[DFT-r2SCAN] ordered Co2Hf0.5Zr0.5Si2 (#65): density of states within about 0.2 eV of the Fermi level = 0.442 states/eV per atom
[DFT-PBEsol] IrRuSc2 (#123) (remark: doubtful): density of states within about 0.2 eV of the Fermi level = 0.463 states/eV per atom, mean Fermi velocity = 6.120 10⁵ m/s
[LAK] Ti2SeO (#189): density of states within about 0.4 eV of the Fermi level = 0.210 states/eV per atom
[r2SCAN+rVV10] Bi2Sc3 (#166): volume = 26.7 Å³ per atom
[DFT-r2SCAN] Cu2BaO2 (#141) (remark: without LO-TO splitting): highest zone-center phonon = 612 cm⁻¹
[DFT-r2SCAN] Ga3Nb3Ti3Zr2Hf (#35): formation energy = -0.28 eV per atom
[DFT-r2SCAN] Ga2Mo3VC2 (#156): phonon-limited resistivity at 300 K = 39.9 μΩ cm
[DFT-r2SCAN] ordered Pd3In1.5Ga0.5Ti (#65): density of states within about 0.4 eV of the Fermi level = 0.458 states/eV per atom
[DFT-r2SCAN] Ga2CuMg6 (#189) (remark: doubtful: the k-mesh, or the interpolation on it, may be too coarse): lattice constant a = 7.794 Å, lattice constant c = 3.225 Å
[PET-OMAD-S (machine-learned potential)] Sc2Y2As3S (#65): bulk modulus = 87 GPa
[PBEsol on HSE06 bands with spin–orbit coupling] Janus SnSSe: hole mobility at 300 K (in the basal plane) = 36.07 cm²/(V s), hole mobility at 300 K (along c) = 3.284 cm²/(V s), hole mobility at 300 K (along the stress) = 36.07 cm²/(V s), hole mobility at 300 K (across the stress, on average) = 19.68 cm²/(V s)
[DFT-r2SCAN] RhIrHf2 (#225), at the lattice parameters of Y2IrRh: mean distance to the nearest neighbour = 2.957 Å, mean distance from the Hf site to its 8 nearest neighbours = 2.957 Å
[DFT-r2SCAN] AgMgCsTe2 (#119): formation energy = -0.96 eV per atom
[HSEsol] ZnAuRuV (#216): density of states within about 0.2 eV of the Fermi level = 0.116 states/eV per atom, spin polarisation near the Fermi level = 8.58 %, largest spin moment on one atom = 1.716 μB
[PET-OMat-S (machine-learned potential)] LaBa2S3 (#164), at the lattice parameters of Ca2LaS3: lowest optical phonon at the zone centre (negative if imaginary) = 109.8 cm⁻¹
[r2SCAN+D3(BJ)-ATM] emplectite BiCuS2, under uniaxial strain of -2.4% in the [001] direction: theoretical smallest direct gap = 0.795 eV; vs observed: unstrained BiCuS2 (Pnma): band gap 1.65 eV
[MACE-MPA-0 (machine-learned potential)] La3P2Te (#71) (remark: without LO-TO splitting): highest zone-center phonon = 234 cm⁻¹
[DFT-PBEsol] AlInSbBi (Pmm2) (remark: without LO-TO splitting): highest zone-center phonon = 292 cm⁻¹
[rev-vdW-DF2] Rb3LiI8 (Cm): theoretical smallest direct gap = 1.338 eV
[PET-MAD-S 1.6 (machine-learned potential)] ordered Mg0.2Zn0.8Te (#119): elastic constant C44 = 27.83 GPa, Poisson's ratio (Hill average) = 0.291, longitudinal speed of sound in a polycrystal = 3.738 km/s, transverse speed of sound in a polycrystal = 2.029 km/s, elastic Debye temperature = 218.2 K
[HISS+SOC] VW3C4 (#25): density of states within about 0.2 eV of the Fermi level = 0.321 states/eV per atom
[HSE12s] Sr3TaN3 (Cmcm): theoretical band gap = 1.63 eV
[MACE-MPA-0 (machine-learned potential)] NbLaMg2O6 (#146): formation energy = -3.01 eV per atom
[DFT-PBEsol] KHBr2 (#166), at the lattice parameters of KHCl2: static dielectric constant = 5.0